| formula | space group | functional | remark | result | lab value |
|---|---|---|---|---|---|
| Ba2Hf3O8 | #12 | DFT-PBEsol | - | shear modulus (Hill average) 43.01 GPa; Young's modulus (Hill average) 114.6 GPa; Poisson's ratio (Hill average) 0.332; longitudinal speed of sound in a polycrystal 4.782 km/s; transverse speed of sound in a polycrystal 2.396 km/s | - |
| calcia | - | DFT-r2SCAN | - | shear modulus (Hill average) 82.03 GPa; Young's modulus (Hill average) 199.5 GPa; elastic constant C11 231.9 GPa; elastic constant C12 59.60 GPa; elastic constant C44 79.41 GPa; Poisson's ratio (Hill average) 0.216 | shear modulus 81 GPa, Young's modulus 200 GPa (ceramic), C11 226 GPa, C12 62.4 GPa (B1, single crystal, 295 K), C44 80.32 GPa (rock salt, 298 K, sound velocities), Poisson's ratio 0.218 (rock salt, single crystal, 298 K, Hill average from single-crystal constants, ultrasonic pulse) |
| chalcopyrite magnesium silicon arsenide | #122 | DFT-PBEsol | - | shear modulus (Hill average) 27.00 GPa; Young's modulus (Hill average) 70.82 GPa; elastic constant C11 99.44 GPa; elastic constant C12 45.91 GPa; elastic constant C13 53.22 GPa; elastic constant C33 67.99 GPa | - |
| Ta2Co3 | #43 | EAM (force field) | doubtful: it relaxed to a cell whose proportions differ from the given one's by over 8% | shear modulus (Hill average) 66.39 GPa; Young's modulus (Hill average) 176.8 GPa; Poisson's ratio (Hill average) 0.332; longitudinal speed of sound in a polycrystal 4.451 km/s; transverse speed of sound in a polycrystal 2.234 km/s; elastic Debye temperature 313.7 K | - |
| NaScP2S6 | Fdd2 | PET-OMat-S (machine-learned potential) | - | shear modulus (Hill average) 8.96 GPa; Young's modulus (Hill average) 22.44 GPa; Poisson's ratio (Hill average) 0.252 | - |
| Zr3NbBi | C2/m | SevenNet-0 (machine-learned potential) | doubtful: it relaxed to a cell whose proportions differ from the given one's by over 8% | shear modulus (Hill average) 17.15 GPa; Young's modulus (Hill average) 48.53 GPa; Poisson's ratio (Hill average) 0.415; longitudinal speed of sound in a polycrystal 3.789 km/s; transverse speed of sound in a polycrystal 1.446 km/s; elastic Debye temperature 171.0 K | - |
| CsK2CdF5 | #71 | DFT-r2SCAN | - | shear modulus (Hill average) 17.52 GPa; Young's modulus (Hill average) 45.91 GPa; Poisson's ratio (Hill average) 0.310; longitudinal speed of sound in a polycrystal 4.014 km/s; transverse speed of sound in a polycrystal 2.104 km/s; elastic Debye temperature 260.2 K | - |
| Sc5ZrSb6 | #12 | PET-MAD-S 1.6 (machine-learned potential) | - | shear modulus (Hill average) 38.94 GPa; Young's modulus (Hill average) 98.57 GPa; Poisson's ratio (Hill average) 0.266; longitudinal speed of sound in a polycrystal 4.635 km/s; transverse speed of sound in a polycrystal 2.618 km/s; elastic Debye temperature 294.6 K | - |